DFT results

Ag4P2S7 in C2/c, self-trapped electron by r²SCAN => polaron stabilization energy 0.54 eV, energy level below the conduction band minimum 1.55 eV, energy cost of the lattice distortion 1.01 eV
Rb2Se2 in P-62m, self-trapped hole by r2SCAN+rVV10 => polaron stabilization energy 0.23 eV, trap level above the valence band edge 0.67 eV, energy cost of the lattice distortion 0.44 eV, hopping barrier 0.11 eV
LiC2O2 in C2/m, self-trapped electron by r²SCAN => polaron stabilization energy 0.49 eV, energy level below the conduction band minimum 1.32 eV, energy cost of the lattice distortion 0.83 eV, hopping barrier 0.05 eV
Zn2Rb2AsP in P-6m2, self-trapped electron by r2SCAN+rVV10 (remark: no self-trapped carrier was found) => polaron stabilization energy 0.00 eV
BeMgSe2 in I-42d, self-trapped hole by r²SCAN (remark: no self-trapped carrier was found) => polaron stabilization energy 0.00 eV
SnHfO4 in Cmmm, self-trapped hole by r²SCAN => polaron stabilization energy 0.29 eV, trap level above the valence band edge 1.39 eV, energy cost of the lattice distortion 1.10 eV, hopping barrier 0.26 eV
In3P2O8 in I-43d, self-trapped hole by r²SCAN => polaron stabilization energy 0.88 eV, trap level above the valence band edge 2.04 eV, energy cost of the lattice distortion 1.16 eV
ordered GaAs0.75P0.25 in P-43m, self-trapped hole by r²SCAN (remark: no self-trapped carrier was found) => polaron stabilization energy 0.00 eV
TiO2(B) in C2/m, self-trapped electron by r²SCAN => polaron stabilization energy 0.12 eV, energy level below the conduction band minimum 0.62 eV, energy cost of the lattice distortion 0.50 eV
Y3Au3Sb4 in I-43d, self-trapped electron by r²SCAN (remark: no self-trapped carrier was found) => polaron stabilization energy 0.00 eV
Bi6HfO16P2 in C2, self-trapped hole by r²SCAN => polaron stabilization energy 0.53 eV, trap level above the valence band edge 1.37 eV, energy cost of the lattice distortion 0.84 eV, hopping barrier 0.53 eV
Ga2Ca3N4 in C2/c, self-trapped electron by r²SCAN (remark: no self-trapped carrier was found) => polaron stabilization energy 0.00 eV
Al3BC3 in P6_3cm, self-trapped electron by r²SCAN (remark: no self-trapped carrier was found) => polaron stabilization energy 0.00 eV
SrLaInO4 in Pca21, self-trapped hole by r²SCAN => polaron stabilization energy 0.48 eV, trap level above the valence band edge 1.66 eV, energy cost of the lattice distortion 1.18 eV
Cu2InAlTe4 in I-42m, self-trapped hole by r2SCAN+rVV10 (remark: no self-trapped carrier was found) => polaron stabilization energy 0.00 eV
mullite-type Al4Bi2O9, self-trapped hole by r²SCAN => polaron stabilization energy 0.55 eV, trap level above the valence band edge 1.73 eV, energy cost of the lattice distortion 1.18 eV, hopping barrier 0.36 eV